First-principles data

An ordered monolayer of the carboxylic acid C7HF5O2 (R-COOH → RCOO* + ½ H2, R = pentafluorophenyl) on bare Al(111) substrate (2-molecule cell, 4.15 molecules/nm²) was studied in optB88-vdW on rev-vdW-DF2 geometries (remark: not checked against measurements; a thicker slab binds a little more weakly), where its reaction energy per molecule relative to the uncoated surface and gas-phase molecules (negative = favorable) equals -2.66 eV.